Simulation summary

Compound  Space group  Functional  Result
Al20Co3Fe5  Amm2  r²SCAN  shear modulus μ 86 GPa; modulus of elasticity 210 GPa
Ca2SrH6  Pnma  r²SCAN  magnetization M 0.00 μB per atom
α-AgVO3  C2/c  G0W0 from r2SCAN, before the exciton  calculated G₀W₀ quasiparticle gap (excitonic effects neglected) 3.27 eV
RuNdSi2(010)  P21/m  r²SCAN  γ_surf 1.56 J/m^2
V2BaO2F8  P622  HSE06  calculated E_gap 5.57 eV
Ru3CoLu2(0001)  R-3m  r²SCAN  γ_surf 2.09 J/m^2
Be2MgAs2  P-3m1  r²SCAN  magnetization M 0.00 μB per atom
Sc2MoO6  Pbca  r²SCAN  formation energy per atom -3.10 eV per atom